Simulation summary

| crystal | symmetry | case | functional | remark | result |
|---|---|---|---|---|---|
| wurtzite aluminum nitride | - | oxygen at the nitrogen position, total magnetization (μB): 0 for q = +1, 1 for q = 0 | DFT-r2SCAN | one charge is never the lowest (negative U); such energies were too low in their lab check | E_opt (vertical), electron photoionization to the conduction band from charge 0 1.80 eV; vertical emission energy for radiative capture of a hole by the defect in charge state 0 3.11 eV |
| amorphous Ta2O5 with 4.7 OH per nm² | - | etch step *Ta + *OH + HBr(g) → *Ta-Br + H2O(g) (HBr turning OH into H2O), at a site with one Ta that starts bonded to O at 1.86, O at 1.90, O at 1.93, O at 1.97, O at 2.16 and O at 2.17 Å, 1.27 nm² cell | r²SCAN+rVV10 | one patch of a glass that a learned potential made; the saddle covers only a later part of the step; the surface is metastable, as it has a lower form | theoretical E_gap (thin slab, incl. surface states, TS) 3.19 eV |
| amorphous InGaZnO_x (In/Ga/Zn molar ratio 1/4/1) | - | O atom (bonded to 1 In and 2 Ga at 1.84 to 2.12 Å), quenched, defect-free, sample ID 6 | DFT-r2SCAN | such values missed their lab check; a learned potential made the glass; the sign means little, as η is near 1 | ¹⁷O quadrupolar coupling constant C_Q 4.55 MHz; EFG asymmetry parameter η 0.93 |
| α-quartz germania | No. 152 | complex of hafnium at the germanium position and aluminum at the germanium position, charge 0, spin 1/2, about C1 symmetry, nucleus: Ge with 4 O at 1.73 to 1.75 Å, 3.62 Å from the atom with the most spin | DFT-HSE06 | HSE06, which gave the structure, may spread the hole too far; the isotropic part lacks core polarization | ⁷³Ge hyperfine principal value A_1 (ordered by increasing magnitude) 7.01 MHz; ⁷³Ge principal hyperfine coupling constant of intermediate magnitude 7.28 MHz; largest-magnitude principal value of the ⁷³Ge hyperfine tensor 7.41 MHz |
| S at the asymmetric 82° grain boundary (-1 3 -2)/(-1 0 1) in C54 TiSi2 | - | lowest arrangement found, 4.97 solute atoms per nm², with a the shortest axis and c the longest | DFT-r2SCAN | the solute changed the boundary's structure; a lower structure may exist | average Bader partial charge on solute sulfur atoms -1.17 e |
| attack of aqueous F⁻, accompanied by NH4⁺, on SiGe (modeled by the GeH(SiH3)(OH)-SiH3 cluster) with rupture of the Ge–Si bond | - | extra explicit H2O: 3, etchant: 1 M and preassociated, path: direct, adduct-free, not the lowest found | LC-ωPBE-D3(BJ)/SMD//B3LYP-D4 | this method missed its lab check; ωB97M-V's barriers for Ge and SiGe are far above those from measured etch rates | largest free energy barrier at 25 °C measured from the reactants or any preceding minimum 155.8 kJ mol⁻¹ |
| SiC | P63mc | interstitial He at the quadruple Shockley stacking fault (4,4) on (0001), 4H polytype, Zhdanov numbers counted towards the Si face, charge 0 | PBEsol on rescaled r²SCAN geometries (VASP) | not checked against measurements | E_seg to the most favorable site near the fault center (negative = binding) -0.004 eV |
| alpha-Al2O3 | R-3c | C on O's site next to C on O's site, charge +1, spin 1/2, about C1 symmetry, nucleus: Al with 5 O at 1.86 to 1.98 Å and 1 C at 2.04 Å, 2.04 Å from the atom with the most spin | DFT-HSE06 | the sign means little, as η is near 1 | aluminum-27 nuclear quadrupole coupling eQV_zz/h 3.62 MHz; EFG asymmetry parameter η 0.97 |
| reaction of RuO(NH2)F3 with NH3 to form RuO(NH2)2F2 and HF in the gas phase | - | - | r²SCAN-D4//ωB97X-D3(BJ) | the same calculation in ωB97M-V missed its lab check on transition metals' reaction enthalpies | Δ_rH(298 K) -26.2 kJ mol⁻¹ |
| monoclinic hafnia | No. 14 | complex of yttrium at the hafnium position and lanthanum at the hafnium position, charge -1, spin 1/2, about C1 symmetry, nucleus: O with 3 Hf at 2.13 to 2.21 Å and 1 La at 2.43 Å, 4.44 Å from the atom with the most spin | DFT-HSE06 | this charge is never the stable one | ¹⁷O A-tensor eigenvalue of smallest magnitude -1.20 MHz; ¹⁷O HFC principal value A_ii (second largest in magnitude) -1.25 MHz; principal component of A(¹⁷O) with the largest absolute value -7.63 MHz; core correction A_1c to the ¹⁷O Fermi-contact hyperfine coupling 1.72 MHz |
| reaction MoCp(CO)2(NO)* → MoCp(CO)2* + NO* on Mo(321) precovered with 10.8 H per nm² | - | A = 1.67 nm² | rev-vdW-DF2 | this method missed its lab check on clean surfaces' barriers; a lower path, on which other bonds change too, may exist; the clean surface's value is doubtful | E_TS(covered) − E_TS(clean), both relative to the gas phase 1.80 eV |
| (2×1)-reconstructed Si(100) surface with each dimer capped by one OH and one H and all OH on the same side of the row | - | band of the Hf-Cl stretch of Cl bonded to Hf (3 modes per cell) at the reacting site before the step O-H* + O-HfCl3* → (O)2HfCl2* + HCl (earlier: HfCl4 binds at O-H and loses Cl as HCl), simulation cell of 1.2 nm² | r²SCAN+rVV10 | not checked against measurements | infrared intensity I_⊥ (per cell, field perpendicular to the surface plane) 34 km/mol |